Simulation summary

iridium bismuth oxide (IrBi₂O₆) (space group Pc); TASK; near-Fermi-level density of states (DOS, window half-width ≈ 0.4 eV): 0.482 states/eV per atom
ZnAlAsS (space group R3m), (112̄0)-oriented surface, 5.9 Å film; r2SCAN+rVV10 (remark: doubtful: it includes the strain energy of another functional's geometry); γ_surf: 0.8 J m⁻²
Ta2V3Co (space group R-3m), Nb substituting for V, 1 in 12; r²SCAN; lattice parameter a: 4.951 Å; c lattice constant: 12.29 Å; ⟨dNN⟩ (dopant site, 6-fold coordination): 2.539 Å; relative change in mean atomic volume: 1.607 %
beryllium zinc selenide (BeZnSe₂) (space group Pmc2₁), (010)-oriented surface, 13.2 Å film; r²SCAN; calculated band gap Eg: 3.0 eV
intermetallic CaScGa (space group P4/nmm), germanium substitutional on gallium (Ge_Ga), 1 in 8; r²SCAN; lattice parameter a: 4.731 Å; c lattice constant: 7.015 Å; ⟨dNN⟩ (dopant site, 5-fold coordination): 2.842 Å; relative change in mean atomic volume: -0.444 %
TiMnPtAl (space group F-43m), (110) surface, 8.5 Å film; PBEsol+DMFT; calculated band gap Eg: 0.0 eV
hexagonal Ga₂S₃, rhodium substitutional on gallium (Rh_Ga) (site 2 of 2), 1 in 12; r²SCAN; substitutional energy: 1.9 eV
Ge₂SbS₃ (space group P1̄); HSE; near-Fermi-level density of states (DOS, window half-width ≈ 0.4 eV): 0.165 states/eV per atom
titanium niobium nickel germanide (Ti₄NbNi₃Ge₄) (space group Pm), palladium substitutional on nickel (Pd_Ni) (3-fold site), 1 in 6; vdW-DF-cx; near-Fermi-level density of states (DOS, window half-width ≈ 0.4 eV): 0.718 states/eV per atom
vanadium aluminum germanide (V₁₂Al₃Ge) (space group Pmmm), gallium substitutional on aluminum (Ga_Al) (site 2 of 2), 1 in 6; MACE-MPA-0 (machine-learned potential); substitutional energy: -0.2 eV
beryllium telluride (BeTe) (space group P4₂/mnm), iodine substitutional on tellurium (I_Te), 1 in 16; OFR2; substitutional energy: 1.9 eV
NiIn2Te4 (space group I-4); r²SCAN; lattice parameter a: 6.039 Å; c lattice constant: 12.32 Å